DFT results

Co8Ir (I4/mmm, #139); DFT-r2SCAN; total magnetic moment per atom 1.78 μB/atom
MnZr7O16 (P1); DFT-r2SCAN (remark: the magnetic order is undecided); total magnetic moment per atom 0.12 μB/atom
Fe10Al6B (P-31m, #162); DFT-r2SCAN; total magnetic moment per atom 1.37 μB/atom
SrCu4Si2 (Cmmm, #65); DFT-r2SCAN; total magnetic moment per atom 0.00 μB/atom